First-principles data

[WC] Ta-Co-Ni compound TaCo₂Ni (I-4m2): DOS within ~0.2 eV of EF = 0.868 states/eV per atom, ⟨vF⟩ = 2.248 10⁵ m/s, spin polarisation in the vicinity of the Fermi level = -50.98 %, maximum local spin moment = 0.927 Bohr magnetons